First-principles data

With DFT (r2SCAN), we obtain for rhombohedral ordered Ga0.5Al0.5As0.5P0.5 [R3m] a 4s-projected electron count per Ga site in the occupied bands of 1.0, a normalized first moment of the occupied Ga 4s projected density of states about the VBM of -6.94 eV, a 4p-projected electron count per Ga site in the occupied bands of 1.8, a 3p-projected electron count per Al site in the occupied bands of 1.7, a 4s-projected electron count per As site in the occupied bands of 1.4 and a normalized first moment of the occupied As 4s projected density of states about the VBM of -10.79 eV.